Computed values

| formula | symmetry | functional | hyperbolic bandwidth [eV] | mean imaginary part of the interband dielectric function from 800 to 2500 nm |
|---|---|---|---|---|
| tetragonal Ba2 Ca1 Pt4 Sn3 | P-4m2 | r2SCAN | 0.00 | 30 |
| tetragonal Ga1 Mg1 Sr1 | P4/nmm | r2SCAN | 0.19 | 17 |
| orthorhombic Pt2 Sn7 Sr3 | Cmmm | r2SCAN | 0.00 | 33 |
| orthorhombic Ca4 Rh1 | Cmce | r²SCAN+rVV10 | 0.00 | 31 |
| tetragonal Ag1 Ba2 Pt4 Sn3 | P-4m2 | r2SCAN | 0.00 | 30 |
| orthorhombic Ga1 In8 Sn2 | Immm | r2SCAN | 0.00 | 100 |
| orthorhombic Al1 Fe2 Ni1 | Immm | r2SCAN | 0.00 | 29 |
| Sc4Mg5Ag2 | P2/m | r2SCAN | 0.00 | 43 |
| tetragonal Mg1 Pd1 Sr1 | P4/nmm | r2SCAN | 0.00 | 37 |
| theta-copper dialuminide | I4/mcm | r2SCAN | 0.00 | 30 |
| orthorhombic Mg7 Ni5 Y1 | Imm2 | r2SCAN | 0.00 | 42 |
| Sr2PdZn5 | Cmcm | r2SCAN | 0.00 | 54 |